compound; space group; case; method; remark; result
SrZnC2N4; P21/m; S substituting for N (site 2 of 3), 1 in 16; DFT-LDA; -; "M_tot per cell 0.999 μB; maximum site-projected spin moment 0.232 μB"
CuLuO₂; R3̄m, rhombohedral; (112̄0) facet, 5.1 Å thick layer; HSE06 hybrid DFT; -; conduction band minimum below the vacuum level 1.78 eV
AuBaCu; P6̄m2, hexagonal; Pt_Au, 1 in every 8 substituted; r2SCAN meta-GGA; -; "lattice parameter along the a axis 4.532 angstrom; cell length c 4.423 angstrom; mean dopant-site bond length (CN = 3) 2.546 angstrom; relative change in volume per atom -1.146 %"
MgNi₂O₆Sb; R3, rhombohedral; Cd_Ni (site 2 of 2), 1 in every 8 substituted; HSE06 hybrid DFT; -; "DOS within ~0.4 eV of E_F 0.063 states/eV per atom; spin polarisation near the Fermi level 100 %; M_tot per cell 10 μB; maximum site-projected spin moment 1.671 μB"
Fe5Pt4Ni; Pmmm; -; r2SCAN meta-GGA; doubtful: it includes the strain energy of another functional's geometry; formation energy from the elements -0.27 eV per atom
Rh3NiB2; C2/m; (100) surface, 5.5 Å film; r2SCAN meta-GGA; -; "average nearest-neighbour interatomic distance 2.090 angstrom; film thickness (nucleus to nucleus) 4.109 angstrom; minimum distance between any two atoms 2.066 angstrom"
CdZnO2; Cmmm; neutral F interstitial, 32-atom cell, from the pure elements; GAM; doubtful: it includes the strain energy of another functional's geometry; formation energy -1.21 eV
O₆SnTi₂; P3̄1m, trigonal; -; DFT (PBEsol); -; bulk modulus 210 GPa
Al₂As₆BGa₃; P3m1, trigonal; Si_Al (site 1 of 2), 1 in every 6 substituted; PET-OMat-S (machine-learned potential); -; substitution energy E_sub 1.25 eV
As₂LaMg₂; P3̄m1, trigonal; Sr_La, 1 in every 9 substituted; HSE06 hybrid DFT; -; DOS within ~0.4 eV of E_F 0.261 states/eV per atom
VIr5; Cmmm; (100) surface, 3.8 Å film; HSE12+SOC; doubtful: it includes the strain energy of another functional's geometry; surface formation energy 3.43 J/m²
AlGaS₂Se; Cm, monoclinic; (010) facet, 9.3 Å thick layer; HISS; doubtful: the cells may differ in a second way, such as a distortion that only some of them made, so their differences needn't come from the stated change; ionization potential 7.22 eV
Al₃B₂N₅; Imm2, orthorhombic; -; DFT (PBEsol); doubtful; hole conductivity effective mass (directional harmonic mean) 0.803 m_e
Ge₄SiSn; Cm, monoclinic; neutral Ge_Sn (next to 2 Ge and 2 Si), 36-atom cell, chemical potentials of the pure elements; r2SCAN meta-GGA; doubtful: it includes the strain energy of another functional's geometry; formation energy -0.16 eV
Pt₂Sn₂Zn₃; P6₃/mmc, hexagonal; Ag_Zn (9-fold site), 1 in every 18 substituted; HSE06 hybrid DFT; -; DOS within ~0.4 eV of E_F 0.241 states/eV per atom
AlAs₃In₄Sb₂; R3m, rhombohedral; Se_Sb (next to 4 In), 1 in every 8 substituted; DFT (PBEsol); -; substitution energy E_sub -0.56 eV